{"formula": "SrMoF6", "sg": "I4/m", "xc": "SevenNet-0 (machine-learned potential)", "lowest optical phonon at the zone centre (negative if imaginary) [cm⁻¹]": 17.50}